DFT results

* underdense amorphous InGaZnO₄ of density 5.53 g/cm³, Ga atom (bonded to 4 O at 1.82 to 1.91 Å), no defects, quench #6: LAK on r2SCAN geometries (remark: such values missed their lab check; a learned potential made the glass; the sign means little, as η is near 1) ⁷¹Ga quadrupole coupling C_Q (eQV_zz/h) 17.8 MHz